- IrPtCoRu (P4mm, no. 99), fixed RuCoPtNi cell: DFT-PBEsol (remark: doubtful) net spin moment 0.32 μ_B/atom
- Ni2PtFe (P2/m, no. 10), +2.25% (010) biaxial strain, out-of-plane dimension fixed: DFT-PBEsol net spin moment 1.17 μ_B/atom
- VAsI, sheet: DFT-PBE net spin moment 0.33 μ_B/atom
- CuCoFe2 (P2/m, no. 10): LAK net spin moment 1.88 μ_B/atom